{"compound": "KAgFe₂Br₈", "space_group": "P3̄, No. 147", "method": "r2SCAN+U+rVV10", "largest spin magnetic moment in an atom-centered sphere [μ_B]": 3.86}
{"compound": "Cs₂ThI₄Br₂", "space_group": "C2/m, No. 12", "method": "r2SCAN+rVV10", "barycentre of the filled part of the I 5p band referenced to the valence band edge Ev [eV]": -1.00, "4p-projected electron count per Br site in the occupied bands": 5.4, "barycentre of the filled part of the Br 4p band referenced to the valence band edge Ev [eV]": -1.65}
{"compound": "K₃Cu₂O₄", "space_group": "Cmcm, No. 63", "method": "r2SCAN meta-GGA", "m*_DOS (electrons) [m_e]": 5.2, "effective DOS Nc (T = 300 K) [cm^-3]": 3e+20, "E(next same-spin CB) − E(lowest CB) [eV]": 0.06, "effective mass of holes [m_e]": 14, "density-of-states mass md* for holes [m_e]": 19, "effective valence band density of states (300 K) [cm^-3]": 2.2e+21}
{"compound": "svyatoslavite (CaAl₂Si₂O₈)", "method": "r2SCAN meta-GGA", "hole eff. mass (10° from [101]) [m_e]": 4.7, "hole effective mass along the b axis [m_e]": 5.8, "m* of holes at 21° from the a-axis [m_e]": 6.9}
{"compound": "K4MgU3O12", "space_group": "Im-3m", "method": "r2SCAN shifted to the HSE06 gap + SOC", "long-wavelength index of refraction": 1.98, "electronic contribution to the dielectric constant": 3.91, "optical constant n at 589 nm": 2.03, "Abbe value": 23, "direct-transition absorption onset at α = 1 × 10⁴ cm⁻¹ [eV]": 3.60, "theoretical absorption edge offset above Eg [eV]": 0.11}
{"compound": "Na2HgO2", "space_group": "I4/mmm", "method": "HSE06 hybrid DFT", "theoretical minimum direct band gap [eV]": 3.04, "theoretical band gap with SOC [eV]": 2.88, "theoretical SOC-corrected minimum direct gap [eV]": 3.01}
{"compound": "Au₈AlGe₂", "space_group": "Immm, No. 71", "method": "r2SCAN meta-GGA", "Fermi-level DOS including spin-orbit effects [per eV per atom]": 0.28}
{"compound": "RbIn₅Br₆", "space_group": "C2/m, No. 12", "method": "r2SCAN+rVV10", "effective electron mass at 4° to the [101̄] direction [m_e]": 0.36, "effective electron mass at 4° to the [101] direction [m_e]": 0.42, "me* along b [m_e]": 0.48}
{"compound": "LaRuGa5", "space_group": "P4/mmm", "method": "r2SCAN meta-GGA", "average Bader charge of La [e]": 1.27, "average Bader charge of Ru [e]": -0.94, "average Bader charge of Ga [e]": -0.07}
{"compound": "Cs2RbScF6", "space_group": "I4/m", "method": "HSE06 hybrid DFT", "theoretical band gap Eg [eV]": 8.80}
{"compound": "C₇H₇Cl₂NO₂S", "space_group": "P1̄, No. 2", "method": "r2SCAN+rVV10", "nearest-neighbour H–N distance [angstrom]": 1.02, "nearest-neighbour C–H distance [angstrom]": 1.08, "minimum C–C interatomic distance [angstrom]": 1.38, "nearest-neighbour O–S distance [angstrom]": 1.43, "nearest-neighbour C–Cl distance [angstrom]": 1.73}
{"compound": "BaGeIrO6", "space_group": "P312", "method": "r2SCAN meta-GGA", "theoretical minimum direct band gap [eV]": 0.50, "theoretical band gap with SOC [eV]": 0.41}
{"compound": "SrLaTiO₄", "space_group": "Aem2, No. 39", "method": "r2SCAN+U", "average Bader volume per Sr atom [Å^3]": 16.4, "average Bader volume per La atom [Å^3]": 18.8, "average Bader volume per Ti atom [Å^3]": 7.6, "average Bader volume per O atom [Å^3]": 13.8}
{"compound": "Cr₂FeNi₉", "space_group": "P4/mmm, No. 123", "method": "r2SCAN meta-GGA", "modulus of rigidity (G) [GPa]": 105, "elastic modulus (E) [GPa]": 268, "lateral contraction ratio ν": 0.27, "crystal density [g/cm³]": 8.67, "incompressibility K [GPa]": 196, "AU": 0.84}
{"compound": "Mn2Au3Zn", "space_group": "Cmmm", "method": "r2SCAN meta-GGA", "average Bader volume per Mn atom [Å^3]": 11.2, "average Bader volume per Au atom [Å^3]": 21.1, "average Bader volume per Zn atom [Å^3]": 11.7}
{"compound": "BaBi", "space_group": "C2/m, No. 12", "method": "r2SCAN+rVV10", "barium 5d density of states at the Fermi energy per eV per barium atom": 0.11, "bismuth 6s density of states at the Fermi energy per eV per bismuth atom": 0.016, "bismuth 6p density of states at the Fermi energy per eV per bismuth atom": 0.20}
{"compound": "AuSb₂F₁₂", "space_group": "P1̄, No. 2", "method": "r2SCAN+rVV10", "Pugh ratio (K/G)": 2.22, "longitudinal wave velocity [km s⁻¹]": 2.51, "transverse wave speed cT [km s⁻¹]": 1.33, "average sound velocity [km s⁻¹]": 1.49, "characteristic Debye temperature Θ [K]": 184, "κL,min [W/(m·K)]": 0.50}
{"compound": "Ti2Nb8Rh", "space_group": "C2/m", "method": "r2SCAN meta-GGA", "average Bader volume per Ti atom [Å^3]": 11.9, "average Bader volume per Nb atom [Å^3]": 18.1, "average Bader volume per Rh atom [Å^3]": 21.9}
{"compound": "NbFe₄Ni₁₅", "space_group": "P4/mmm, No. 123", "method": "r2SCAN meta-GGA", "volume [A^3/atom]": 11.1}
{"compound": "La₃Fe₂C₆", "space_group": "P2₁/m, No. 11", "method": "r2SCAN meta-GGA", "stiffness coefficient c11 [GPa]": 184, "stiffness coefficient c12 [GPa]": 44.5, "stiffness coefficient c13 [GPa]": 79.4, "stiffness coefficient c22 [GPa]": 219, "stiffness coefficient c23 [GPa]": 33.3, "stiffness coefficient c33 [GPa]": 111}
{"compound": "C₂₄H₁₆FeN₁₀Se₂", "space_group": "P1̄, No. 2", "method": "r2SCAN+rVV10", "3d-projected electron count per Fe site in the occupied bands": 6.5, "barycentre of the filled part of the Fe 3d band referenced to the valence band edge Ev [eV]": -1.18, "2p-projected electron count per C site in the occupied bands": 2.5, "barycentre of the filled part of the C 2p band referenced to the valence band edge Ev [eV]": -6.03, "2p-projected electron count per N site in the occupied bands": 3.1, "barycentre of the filled part of the N 2p band referenced to the valence band edge Ev [eV]": -5.83}
{"compound": "HfZrGa", "space_group": "Fmmm, No. 69", "method": "r2SCAN meta-GGA", "magnitude of the Zr quadrupole coupling constant [MHz]": 45.2, "position of the highest-frequency peak in the zirconium NQR spectrum [MHz]": 13.5, "principal EFG component Vzz at the Ga site [×10²¹ V/m²]": 7.44, "ηQ(Ga)": 0.25, "magnitude of the Ga quadrupole coupling constant [MHz]": 30.7, "position of the highest-frequency peak in the gallium NQR spectrum [MHz]": 15.5}
{"compound": "LiVF₄", "space_group": "P2/c, No. 13", "method": "r2SCAN+U", "saturation magnetization [T]": 0.36}
{"compound": "PdSO4", "space_group": "Cc", "method": "r2SCAN+rVV10", "volume [A^3/atom]": 13.5}
{"compound": "BaCu₈As₄", "space_group": "I4/m, No. 87", "method": "r2SCAN meta-GGA", "electronic density of states at the Fermi level N(EF) [per eV per atom]": 0.29}
{"compound": "Mg₂Ag₄Zn", "space_group": "Cmmm, No. 65", "method": "r2SCAN meta-GGA", "average Bader volume per Mg atom [Å^3]": 7.2, "average Bader volume per Ag atom [Å^3]": 24.8, "average Bader volume per Zn atom [Å^3]": 15.8}
{"compound": "L12 ScPd₃", "space_group": "Pm3̄m, No. 221", "method": "r2SCAN meta-GGA", "unscreened Drude plasma energy [eV]": 4.88, "lowest plasmon energy [eV]": 8.90, "solar absorptance of an opaque sample [%]": 46, "visible light transmittance of a 10 nm film [%]": 11, "mean ε2 over 800–2500 nm (interband only, no Drude term)": 9.4}
{"compound": "KGaH₂", "space_group": "Pnma, No. 62", "method": "r2SCAN meta-GGA", "nearest-neighbour Ga–H distance [angstrom]": 1.64, "nearest-neighbour K–H distance [angstrom]": 2.81}
{"compound": "Ag₅PdF₈", "space_group": "I4̄, No. 82", "method": "r2SCAN meta-GGA", "volume [A^3/atom]": 13.3}
{"compound": "Tl₃DyY₂Se₆", "space_group": "C2/m, No. 12", "method": "HSE06 hybrid DFT", "remark": "4f levels left out", "theoretical minimum direct band gap [eV]": 2.25, "theoretical band gap with SOC [eV]": 1.67, "theoretical SOC-corrected minimum direct gap [eV]": 2.01}
{"compound": "MgZnSeS", "space_group": "P3m1", "method": "r2SCAN meta-GGA", "principal EFG component Vzz at the Mg site [×10²¹ V/m²]": 0.53, "ηQ(Mg)": 0.00, "magnitude of the Mg quadrupole coupling constant [MHz]": 2.56, "position of the highest-frequency peak in the magnesium NQR spectrum [MHz]": 0.769, "principal EFG component Vzz at the Zn site [×10²¹ V/m²]": -0.91, "ηQ(Zn)": 0.00}
{"compound": "CsNaZn2P2", "space_group": "P-3m1", "method": "r2SCAN + SOC", "magnitude of the valence-band spin splitting [meV]": 0.00, "k-linear spin-splitting coefficient of the valence band [eV Å]": 0.00, "CB spin splitting [meV]": 0.00, "spin-splitting strength α in the conduction band [eV Å]": 0.00}